SevenNet-0 (machine-learned potential) gives FeCo3PdNi3 (P-4m2) (+2.4% uniaxial strain along [001], other dimensions held) an energy relative to the unstrained cell of 4.879 meV/atom and a uniaxial stress, positive in tension of 5.540 GPa.

PET-OMat-S (machine-learned potential) predicts that Cd3ZnS4 (P3m1) has a formation energy of -0.67 eV/atom.

LDA gives a 2D sheet of NbTa3S8 (biaxial strain ε_∥ = +3%) a calculated band gap of 0.00 eV.

SevenNet-l3i5 (machine-learned potential) gives Sn3Ge3N8 (P-6) (biaxially strained by -2% in the (0001) plane) an energy relative to the unstrained cell of 8.702 meV/atom and a mean in-plane stress, positive in tension of -4.619 GPa.